Calculated properties

Q: What does r2SCAN + spin-orbit coupling give for conduction electrons in BaGa2P4O14 [P-1]?
A: The Seebeck coefficient S at T = 300 K and doping concentration 1e+18 cm⁻³ is -412 μV/K, the Seebeck coefficient S at T = 300 K and doping concentration 1e+19 cm⁻³ is -220 μV/K and the Seebeck coefficient S at T = 300 K and doping concentration 1e+20 cm⁻³ is -72 μV/K.

Task: estimate the HSE06 + spin-orbit coupling result for positive charge carriers (holes) in Ta2PdS6 (tantalum palladium sulfide) [C2/m].
Answer: Seebeck coefficient S at T = 300 K and doping concentration 1e+18 cm⁻³ 443 μV/K, Seebeck coefficient S at T = 300 K and doping concentration 1e+19 cm⁻³ 260 μV/K, Seebeck coefficient S at T = 300 K and doping concentration 1e+20 cm⁻³ 104 μV/K and Seebeck coefficient S at T = 300 K and doping concentration 1e+21 cm⁻³ 12 μV/K

Q: What does r2SCAN + spin-orbit coupling give for conduction electrons in Mg3Al2N4 (magnesium aluminum nitride) [C2/c]?
A: The Seebeck coefficient S at T = 300 K and doping concentration 1e+18 cm⁻³ is -336 μV/K, the Seebeck coefficient S at T = 300 K and doping concentration 1e+19 cm⁻³ is -154 μV/K and the Seebeck coefficient S at T = 300 K and doping concentration 1e+20 cm⁻³ is -43 μV/K.

Q: What does r2SCAN + spin-orbit coupling give for holes in BaSc2Si3O10 [P21/m] (remark: The holes are so heavy that they may hop rather than move in bands, which the calculation assumes)?
A: The Seebeck coefficient S at T = 300 K and doping concentration 1e+18 cm⁻³ is 703 μV/K, the Seebeck coefficient S at T = 300 K and doping concentration 1e+19 cm⁻³ is 505 μV/K, the Seebeck coefficient S at T = 300 K and doping concentration 1e+20 cm⁻³ is 309 μV/K and the Seebeck coefficient S at T = 300 K and doping concentration 1e+21 cm⁻³ is 126 μV/K.

Task: estimate the HSE06 + spin-orbit coupling result for holes in Ba3Al2S6 [C2/c].
Answer: Seebeck coefficient S at T = 300 K and doping concentration 1e+18 cm⁻³ 552 μV/K, Seebeck coefficient S at T = 300 K and doping concentration 1e+19 cm⁻³ 356 μV/K, Seebeck coefficient S at T = 300 K and doping concentration 1e+20 cm⁻³ 175 μV/K and Seebeck coefficient S at T = 300 K and doping concentration 1e+21 cm⁻³ 50 μV/K

Q: What does r2SCAN + spin-orbit coupling give for positive charge carriers (holes) in Y2SeS2 [Immm]?
A: The Seebeck coefficient S at T = 300 K and doping concentration 1e+18 cm⁻³ is 554 μV/K, the Seebeck coefficient S at T = 300 K and doping concentration 1e+19 cm⁻³ is 358 μV/K, the Seebeck coefficient S at T = 300 K and doping concentration 1e+20 cm⁻³ is 176 μV/K and the Seebeck coefficient S at T = 300 K and doping concentration 1e+21 cm⁻³ is 62 μV/K.

Task: estimate the HSE06 + spin-orbit coupling result for positive charge carriers (holes) in Na2CdCl4 (sodium cadmium chloride) [Pbam].
Answer: Seebeck coefficient S at T = 300 K and doping concentration 1e+18 cm⁻³ 748 μV/K, Seebeck coefficient S at T = 300 K and doping concentration 1e+19 cm⁻³ 550 μV/K, Seebeck coefficient S at T = 300 K and doping concentration 1e+20 cm⁻³ 354 μV/K and Seebeck coefficient S at T = 300 K and doping concentration 1e+21 cm⁻³ 169 μV/K

Task: estimate the HSE06 + spin-orbit coupling result for conduction electrons in Ba2As6O11 [P1].
Answer: Seebeck coefficient S at T = 300 K and doping concentration 1e+18 cm⁻³ -687 μV/K, Seebeck coefficient S at T = 300 K and doping concentration 1e+19 cm⁻³ -489 μV/K, Seebeck coefficient S at T = 300 K and doping concentration 1e+20 cm⁻³ -290 μV/K and Seebeck coefficient S at T = 300 K and doping concentration 1e+21 cm⁻³ -94 μV/K

Q: What does HSE06 + spin-orbit coupling give for conduction electrons in V2O5 (vanadium oxide) [Cmcm]?
A: The Seebeck coefficient S at T = 300 K and doping concentration 1e+18 cm⁻³ is -693 μV/K, the Seebeck coefficient S at T = 300 K and doping concentration 1e+19 cm⁻³ is -495 μV/K, the Seebeck coefficient S at T = 300 K and doping concentration 1e+20 cm⁻³ is -300 μV/K and the Seebeck coefficient S at T = 300 K and doping concentration 1e+21 cm⁻³ is -120 μV/K.

Q: What does HSE06 + spin-orbit coupling give for electrons in CsAs4F13 [I-4]?
A: The Seebeck coefficient S at T = 300 K and doping concentration 1e+18 cm⁻³ is -649 μV/K, the Seebeck coefficient S at T = 300 K and doping concentration 1e+19 cm⁻³ is -450 μV/K, the Seebeck coefficient S at T = 300 K and doping concentration 1e+20 cm⁻³ is -254 μV/K and the Seebeck coefficient S at T = 300 K and doping concentration 1e+21 cm⁻³ is -76 μV/K.

Q: What does r2SCAN + spin-orbit coupling give for positive charge carriers (holes) in SiAs4Se8 [F-43m] (remark: The undoped crystal's own electrons and holes change the coefficient by 10 μV/K or more up to 10¹⁸ per cm³ at 600 K and up to 10¹⁹ at 900 K, and the second set's often at heavier doping and lower temperature too. Those values, of which some even have their sign reversed, hang on the gap, and on giving electrons and holes the same relaxation time. r2SCAN usually makes a gap too narrow. HSE06 gives these bands a gap of 0.98 eV)?
A: The Seebeck coefficient S at T = 300 K and doping concentration 1e+18 cm⁻³ is 576 μV/K, the Seebeck coefficient S at T = 300 K and doping concentration 1e+19 cm⁻³ is 380 μV/K, the Seebeck coefficient S at T = 300 K and doping concentration 1e+20 cm⁻³ is 200 μV/K and the Seebeck coefficient S at T = 300 K and doping concentration 1e+21 cm⁻³ is 58 μV/K.

Q: What does r2SCAN + spin-orbit coupling give for holes in Cs2HgSe2 [Pbam]?
A: The Seebeck coefficient S at T = 300 K and doping concentration 1e+18 cm⁻³ is 673 μV/K, the Seebeck coefficient S at T = 300 K and doping concentration 1e+19 cm⁻³ is 475 μV/K, the Seebeck coefficient S at T = 300 K and doping concentration 1e+20 cm⁻³ is 280 μV/K and the Seebeck coefficient S at T = 300 K and doping concentration 1e+21 cm⁻³ is 108 μV/K.

Task: estimate the HSE06 + spin-orbit coupling result for holes in YAB (YAl3(BO3)4) [R32] (remark: The holes are so heavy that they may hop rather than move in bands, which the calculation assumes).
Answer: Seebeck coefficient S at T = 300 K and doping concentration 1e+18 cm⁻³ 832 μV/K, Seebeck coefficient S at T = 300 K and doping concentration 1e+19 cm⁻³ 634 μV/K, Seebeck coefficient S at T = 300 K and doping concentration 1e+20 cm⁻³ 435 μV/K and Seebeck coefficient S at T = 300 K and doping concentration 1e+21 cm⁻³ 235 μV/K

Q: What does r2SCAN + spin-orbit coupling give for conduction electrons in HfCoAs (hafnium cobalt arsenide) [Pnma] (remark: The undoped crystal's own electrons and holes change the coefficient by 10 μV/K or more up to 10²⁰ per cm³ at 300 K, up to 10²¹ at 600 K and up to 10²¹ at 900 K, and the second set's often at heavier doping and lower temperature too. Those values hang on the overlap, and on giving electrons and holes the same relaxation time. r2SCAN can close a real gap. HSE06 gives these bands no gap)?
A: The Seebeck coefficient S at T = 300 K and doping concentration 1e+18 cm⁻³ is -33 μV/K, the Seebeck coefficient S at T = 300 K and doping concentration 1e+19 cm⁻³ is -35 μV/K, the Seebeck coefficient S at T = 300 K and doping concentration 1e+20 cm⁻³ is -48 μV/K and the Seebeck coefficient S at T = 300 K and doping concentration 1e+21 cm⁻³ is -32 μV/K.

Task: estimate the r2SCAN + spin-orbit coupling result for positive charge carriers (holes) in ZrBa2Se2S2 [I4/mmm] (remark: The undoped crystal's own electrons and holes change the coefficient by 10 μV/K or more up to 10¹⁸ per cm³ at 600 K and up to 10¹⁹ at 900 K, and the second set's often at heavier doping and lower temperature too. Those values, of which some even have their sign reversed, hang on the gap, and on giving electrons and holes the same relaxation time. r2SCAN usually makes a gap too narrow. HSE06 gives these bands a gap of 1.03 eV).
Answer: Seebeck coefficient S at T = 300 K and doping concentration 1e+18 cm⁻³ 515 μV/K, Seebeck coefficient S at T = 300 K and doping concentration 1e+19 cm⁻³ 325 μV/K, Seebeck coefficient S at T = 300 K and doping concentration 1e+20 cm⁻³ 183 μV/K and Seebeck coefficient S at T = 300 K and doping concentration 1e+21 cm⁻³ 76 μV/K

Q: What does HSE06 + spin-orbit coupling give for conduction electrons in Hf2N2S [P-3m1]?
A: The Seebeck coefficient S at T = 300 K and doping concentration 1e+18 cm⁻³ is -448 μV/K, the Seebeck coefficient S at T = 300 K and doping concentration 1e+19 cm⁻³ is -254 μV/K, the Seebeck coefficient S at T = 300 K and doping concentration 1e+20 cm⁻³ is -93 μV/K and the Seebeck coefficient S at T = 300 K and doping concentration 1e+21 cm⁻³ is -23 μV/K.

Task: estimate the HSE06 + spin-orbit coupling result for positive charge carriers (holes) in 2H beta-CuSCN.
Answer: Seebeck coefficient S at T = 300 K and doping concentration 1e+18 cm⁻³ 533 μV/K, Seebeck coefficient S at T = 300 K and doping concentration 1e+19 cm⁻³ 337 μV/K, Seebeck coefficient S at T = 300 K and doping concentration 1e+20 cm⁻³ 159 μV/K and Seebeck coefficient S at T = 300 K and doping concentration 1e+21 cm⁻³ 48 μV/K

Q: What does HSE06 + spin-orbit coupling give for conduction electrons in WZ InP?
A: The Seebeck coefficient S at T = 300 K and doping concentration 1e+18 cm⁻³ is -198 μV/K and the Seebeck coefficient S at T = 300 K and doping concentration 1e+19 cm⁻³ is -66 μV/K.

Task: estimate the HSE06 + spin-orbit coupling result for positive charge carriers (holes) in ordered PbZr0.5Ti0.5O3 [R3m].
Answer: Seebeck coefficient S at T = 300 K and doping concentration 1e+18 cm⁻³ 560 μV/K, Seebeck coefficient S at T = 300 K and doping concentration 1e+19 cm⁻³ 362 μV/K, Seebeck coefficient S at T = 300 K and doping concentration 1e+20 cm⁻³ 174 μV/K and Seebeck coefficient S at T = 300 K and doping concentration 1e+21 cm⁻³ 48 μV/K

Task: estimate the r2SCAN + spin-orbit coupling result for positive charge carriers (holes) in Ba2Sc2O5 (barium scandium oxide) [Pbam] (remark: The holes are so heavy that they may hop rather than move in bands, which the calculation assumes).
Answer: Seebeck coefficient S at T = 300 K and doping concentration 1e+18 cm⁻³ 732 μV/K, Seebeck coefficient S at T = 300 K and doping concentration 1e+19 cm⁻³ 534 μV/K, Seebeck coefficient S at T = 300 K and doping concentration 1e+20 cm⁻³ 336 μV/K and Seebeck coefficient S at T = 300 K and doping concentration 1e+21 cm⁻³ 144 μV/K

Task: estimate the HSE06 + spin-orbit coupling result for holes in Bi2ZnPdO6 [R3].
Answer: Seebeck coefficient S at T = 300 K and doping concentration 1e+18 cm⁻³ 644 μV/K, Seebeck coefficient S at T = 300 K and doping concentration 1e+19 cm⁻³ 446 μV/K, Seebeck coefficient S at T = 300 K and doping concentration 1e+20 cm⁻³ 256 μV/K and Seebeck coefficient S at T = 300 K and doping concentration 1e+21 cm⁻³ 118 μV/K

Q: What does r2SCAN + spin-orbit coupling give for conduction electrons in Mg2SnF6 (magnesium tin fluoride) [P-31m]?
A: The Seebeck coefficient S at T = 300 K and doping concentration 1e+18 cm⁻³ is -525 μV/K, the Seebeck coefficient S at T = 300 K and doping concentration 1e+19 cm⁻³ is -335 μV/K, the Seebeck coefficient S at T = 300 K and doping concentration 1e+20 cm⁻³ is -187 μV/K and the Seebeck coefficient S at T = 300 K and doping concentration 1e+21 cm⁻³ is -74 μV/K.

Task: estimate the r2SCAN + spin-orbit coupling result for conduction electrons in ordered CuInTe1.5S0.5 [C2] (remark: The undoped crystal's own electrons and holes change the coefficient by 10 μV/K or more up to 10¹⁸ per cm³ at 600 K and up to 10¹⁹ at 900 K, and the second set's often at heavier doping and lower temperature too. Those values hang on the gap, and on giving electrons and holes the same relaxation time. r2SCAN usually makes a gap too narrow. HSE06 gives these bands a gap of 0.85 eV).
Answer: Seebeck coefficient S at T = 300 K and doping concentration 1e+18 cm⁻³ -171 μV/K, Seebeck coefficient S at T = 300 K and doping concentration 1e+19 cm⁻³ -59 μV/K and Seebeck coefficient S at T = 300 K and doping concentration 1e+20 cm⁻³ -55 μV/K

Q: What does r2SCAN + spin-orbit coupling give for positive charge carriers (holes) in ordered CuIn0.5Al0.5Se1.5S0.5 [P1] (remark: The undoped crystal's own electrons and holes change the coefficient by 10 μV/K or more up to 10¹⁹ per cm³ at 900 K, and the second set's often at heavier doping and lower temperature too. Those values hang on the gap, and on giving electrons and holes the same relaxation time. r2SCAN usually makes a gap too narrow. HSE06 gives these bands a gap of 1.55 eV)?
A: The Seebeck coefficient S at T = 300 K and doping concentration 1e+18 cm⁻³ is 571 μV/K, the Seebeck coefficient S at T = 300 K and doping concentration 1e+19 cm⁻³ is 376 μV/K, the Seebeck coefficient S at T = 300 K and doping concentration 1e+20 cm⁻³ is 205 μV/K and the Seebeck coefficient S at T = 300 K and doping concentration 1e+21 cm⁻³ is 90 μV/K.

Task: estimate the HSE06 + spin-orbit coupling result for positive charge carriers (holes) in 3R-Lu2CCl2.
Answer: Seebeck coefficient S at T = 300 K and doping concentration 1e+18 cm⁻³ 701 μV/K, Seebeck coefficient S at T = 300 K and doping concentration 1e+19 cm⁻³ 503 μV/K, Seebeck coefficient S at T = 300 K and doping concentration 1e+20 cm⁻³ 310 μV/K and Seebeck coefficient S at T = 300 K and doping concentration 1e+21 cm⁻³ 152 μV/K

Q: What does r2SCAN + spin-orbit coupling give for conduction electrons in CuH10C10P2O2I [C2]?
A: The Seebeck coefficient S at T = 300 K and doping concentration 1e+18 cm⁻³ is -668 μV/K, the Seebeck coefficient S at T = 300 K and doping concentration 1e+19 cm⁻³ is -469 μV/K, the Seebeck coefficient S at T = 300 K and doping concentration 1e+20 cm⁻³ is -271 μV/K and the Seebeck coefficient S at T = 300 K and doping concentration 1e+21 cm⁻³ is -83 μV/K.

Q: What does r2SCAN + spin-orbit coupling give for positive charge carriers (holes) in TiMgSiO5 [Cc] (remark: The holes are so heavy that they may hop rather than move in bands, which the calculation assumes)?
A: The Seebeck coefficient S at T = 300 K and doping concentration 1e+18 cm⁻³ is 772 μV/K, the Seebeck coefficient S at T = 300 K and doping concentration 1e+19 cm⁻³ is 574 μV/K, the Seebeck coefficient S at T = 300 K and doping concentration 1e+20 cm⁻³ is 376 μV/K and the Seebeck coefficient S at T = 300 K and doping concentration 1e+21 cm⁻³ is 181 μV/K.

Q: What does HSE06 + spin-orbit coupling give for positive charge carriers (holes) in Ag2Ti4O9 (silver titanium oxide) [C2/m]?
A: The Seebeck coefficient S at T = 300 K and doping concentration 1e+18 cm⁻³ is 700 μV/K, the Seebeck coefficient S at T = 300 K and doping concentration 1e+19 cm⁻³ is 502 μV/K, the Seebeck coefficient S at T = 300 K and doping concentration 1e+20 cm⁻³ is 303 μV/K and the Seebeck coefficient S at T = 300 K and doping concentration 1e+21 cm⁻³ is 102 μV/K.

Task: estimate the HSE06 + spin-orbit coupling result for conduction electrons in GaSr2GeP [P21/m].
Answer: Seebeck coefficient S at T = 300 K and doping concentration 1e+18 cm⁻³ -542 μV/K, Seebeck coefficient S at T = 300 K and doping concentration 1e+19 cm⁻³ -346 μV/K, Seebeck coefficient S at T = 300 K and doping concentration 1e+20 cm⁻³ -164 μV/K and Seebeck coefficient S at T = 300 K and doping concentration 1e+21 cm⁻³ -40 μV/K

Q: What does HSE06 + spin-orbit coupling give for positive charge carriers (holes) in MoTe2 (molybdenum telluride) [P-6m2]?
A: The Seebeck coefficient S at T = 300 K and doping concentration 1e+18 cm⁻³ is 533 μV/K, the Seebeck coefficient S at T = 300 K and doping concentration 1e+19 cm⁻³ is 339 μV/K, the Seebeck coefficient S at T = 300 K and doping concentration 1e+20 cm⁻³ is 166 μV/K and the Seebeck coefficient S at T = 300 K and doping concentration 1e+21 cm⁻³ is 45 μV/K.

Q: What does r2SCAN + spin-orbit coupling give for conduction electrons in Cs2LiNbS4 (cesium lithium niobium sulfide) [P-1]?
A: The Seebeck coefficient S at T = 300 K and doping concentration 1e+18 cm⁻³ is -610 μV/K, the Seebeck coefficient S at T = 300 K and doping concentration 1e+19 cm⁻³ is -413 μV/K, the Seebeck coefficient S at T = 300 K and doping concentration 1e+20 cm⁻³ is -226 μV/K and the Seebeck coefficient S at T = 300 K and doping concentration 1e+21 cm⁻³ is -88 μV/K.

Task: estimate the r2SCAN + spin-orbit coupling result for holes in LiSO3F [C2/m] (remark: The holes are so heavy that they may hop rather than move in bands, which the calculation assumes).
Answer: Seebeck coefficient S at T = 300 K and doping concentration 1e+18 cm⁻³ 735 μV/K, Seebeck coefficient S at T = 300 K and doping concentration 1e+19 cm⁻³ 537 μV/K, Seebeck coefficient S at T = 300 K and doping concentration 1e+20 cm⁻³ 340 μV/K and Seebeck coefficient S at T = 300 K and doping concentration 1e+21 cm⁻³ 151 μV/K